Computed values

1. Sc8C2O [C2/m]: r2SCAN meta-GGA 3d-projected local density of states at the Fermi level per eV per scandium atom 0.50, 2p-projected local density of states at the Fermi level per eV per carbon atom 0.071, 2p-projected local density of states at the Fermi level per eV per oxygen atom 0.018